At the r²SCAN+rVV10//rev-vdW-DF2 level, CH3C(CH)(CH3)NH2(ads) on Cu(111) (remark: the same calculation in rev-vdW-DF2 missed its lab check) shows a reaction energy to form it from the gases CH4, NH3 and H2 of 3.66 eV.

At the hybrid DFT (HSE06) level, an Al atom occupying a Zn lattice site next to a vacant Zn site in zincite (ZnO) (minimum-energy configuration at every charge state) (remark: not checked against measurements) shows a relaxation volume for q = +1, E_F at the VBM of 2.0 Å3, a charge-state +1 relaxation volume, Fermi level pinned to the conduction band edge of 4.6 Å3, a strain derivative of the defect formation energy, dE_f/dε, for biaxial tension in the (001) plane, q = +1, E_F at the VBM of -3 meV/%, a dE_f/dε for uniaxial stress ∥ [100] (ε > 0 in tension, q = +1, E_F = E_VBM, min. over orientations) of -8 meV/% and a maximum strain derivative of the defect formation energy over orientations, uniaxial tension along [100], charge state +1, Fermi level at the VBM of 3 meV/%.

According to HSE06-D3(BJ)//r²SCAN+rVV10, the reaction O-H* + Hf(NMe2)4 → O-Hf(NMe2)3* + HNMe2 (Hf(NMe2)4 = tetrakis(dimethylamido)hafnium) at a full inhibitor layer of methanethiol (bound by MeSH + OH* → CH3S* + H2O; 3.3 per nm²) on amorphous HfO2 with 6.7 OH per nm² (1.19 nm² cell) (remark: not checked against measurements; from a constrained structure, not a true saddle; one patch of a glass that a learned potential made) has a transition-state level, with the zero of energy at the separated reactants of -1.40 eV and a shift of the transition-state energy by the inhibitor, inhibited less uninhibited surface, each at its best site of 0.66 eV.

At the RPBE//rev-vdW-DF2 level, the reaction CHNH* → CH* + NH* on Al-terminated Al3Ti(110) (remark: not checked against measurements) shows a ΔE_rxn (species adsorbed separately) of -0.99 eV.

According to harmonic transition-state theory on RPBE//rev-vdW-DF2, splitting of chemisorbed CH3O into adsorbed HCHO and a hydrogen adatom on Si-terminated C54-type TiSi2(111) has a log10 k_f(200 °C) in s⁻¹ of 0.1, a log10 k_f(300 °C) in s⁻¹ of 2.3, a log10 k_f(400 °C) in s⁻¹ of 3.8 and a lg(k_rev/s⁻¹) at 300 °C, site-normalised, unit coverages of 7.1.

At the r²SCAN+rVV10 level, H2 adsorbed on bare amorphous InGaZnO4 (coverage 0.86 per nm², intact) (remark: one small patch, and a learned potential made the glass) shows a closest bonding distance of adsorbate H to surface Zn of 2.16 Å and a largest H-H bond length change upon adsorption of 0.016 Å.

According to DD-PBE0 on HSE06 geometries, P on C's site next to a vacancy of C in 4H-SiC (space group P63mc) (4H polytype, charge 0, spin 1/2, on the hexagonal site of C and the quasi-cubic site of C, about Cs symmetry, nucleus: Si with 2 C at 1.95 Å, 1 P at 2.26 Å and 1 Si at 2.37 Å, 2.83 Å from the atom with the most spin) (remark: this charge is never the stable one; the isotropic part lacks core polarization) has a ²⁹Si Fermi contact term of 6.63 MHz and an axial component b of the ²⁹Si hyperfine tensor (A∥ = a + 2b) of -4.10 MHz.

According to rev-vdW-DF2//r²SCAN+rVV10, the reaction MoCl5 → MoCl4* + Cl* at a full inhibitor layer of methanethiol (bound by MeSH + OH* → CH3S* + H2O; 4.5 per nm²) on amorphous Al2O3 with 7.2 OH per nm² (1.11 nm² cell) (remark: not checked against measurements; in the adsorbed product the ligand only bridges to the surface; one patch of a glass that a learned potential made; the slab has a lower form) has a final-state energy with products adsorbed, relative to reactants at infinite separation of 0.59 eV.

At the r²SCAN+rVV10 level, the reaction Ti* + 4 F* + 2 Hhfac(g) → Ti vacancy + TiF2(hfac)2(g) + 2 HF(g) at a top Ti atom (originally bonded to 4 O and 2 F) on anatase TiO2(101) covered with 10.3 F per nm² (1.16 nm² surface cell) (remark: this method missed its lab check on which materials etch) shows a total reaction energy per atom removed of 3.54 eV.

At the r²SCAN+rVV10 level, Pca2_1 HfO2:(Gd,Ce) with 6.25% Gd and 3.12% Ce on the cation sublattice and 1.56% charge-compensating V_O on the O sublattice (stress-free boundary conditions, one quasirandom Hf29Gd2CeO63 simulation cell, whole-cell polarization switching that swaps polar and spacer layers) (remark: not checked against measurements) shows a ΔE between final and initial polarization states, E_final − E_initial, with dopants kept on their original sites of 23.2 meV per formula unit and a switched charge density along c divided by two (P_s) of 46.5 μC/cm2.

According to DFT (r2SCAN), an extra Si atom in amorphous W36Si14N50 (relaxed from the largest voids, mean over sites) (remark: this method missed its lab check; a learned potential made the glass; a lower path may be missing; other atoms move most in some hops; some hops don't start from their lowest state; single hops understate the barrier to diffusion) has a migration barrier of the lowest-energy single hop, relative to its starting site of 1.31 eV and an insertion energy at the transition state of the easiest hop, with respect to bulk Si of 1.34 eV.

According to HSE06 on r²SCAN+rVV10 geometries, w-GaN:La with La at 8.33% of cation sites (zero pressure, one Ga44La4N48 SQS) (remark: this method missed its lab check) has a calculated energy band gap (counting any defect levels) of 2.8 eV.

At the HSE06 ΔSCF on r²SCAN+rVV10 geometries level, an F atom (bonded to Zr; one of 4 alike) of intact adsorbed ZrF4 on α-cristobalite SiO2(101) surface with 4.9 single silanol groups per nm² (at a coverage of 0.61/nm²) (remark: not checked against measurements) shows a F 1s core-level shift with respect to Zr-bound F in gaseous ZrF4 of -1.54 eV.

At the rev-vdW-DF2 level, SiH3N(CH3)2(a) → SiH2N(CH3)2(a) + H(a) on Si-terminated t-MoSi2(112) predosed to a coverage of 12.1 O atoms/nm² (surface cell area 1.24 nm²) (remark: this method missed its lab check on clean surfaces' barriers; the surface itself rearranges; the layer has a lower arrangement that the search missed; may include a further rebuilding of the surface) shows an E_TS − E_IS, with the adsorbed reactant as initial state of 1.42 eV.

At the LAK on r²SCAN geometries level, a Ga atom (neighbours O at 1.83, 1.85 and 1.87 Å; nearest metal Ga at 2.71 Å; 1.9 Å from the defect) with the most spin in its sphere at an O vacancy (charge +1; the missing O was bonded to 3 Ga; nearest metals Ga at 1.5 Å, Ga at 1.9 Å, Ga at 2.1 Å, Ga at 3.2 Å and Ga at 3.5 Å) in indium gallium oxide (amorphous, 1 In per 5 Ga) (remark: a learned potential made the glass; this form is never the stable one in HSE06) shows a spin-up minus spin-down s-electron count in the atomic PAW sphere of 0.118 electrons, a p-electron spin moment of the atom within its PAW sphere of 0.130 electrons and an on-site d spin population (PAW sphere) of 0.002 electrons.

At the LAK on r²SCAN geometries level, an In atom (bonded to 4 O and 1 H; to 5 O without the defect; 2.20 Å from the defect) at an O vacancy holding one H (charge +1; as H on metal; the missing O was bonded to 1 In and 3 Zn; nearest metals Zn at 1.7 Å, Zn at 1.9 Å, In at 2.2 Å, Zn at 2.5 Å and Ga at 3.6 Å) in amorphous In-Ga-Zn oxide (In:Ga:Zn = 1:1:4) (remark: such values missed their lab check, which had only other elements; a learned potential made the glass) shows a ¹¹⁵In C_Q of -241 MHz.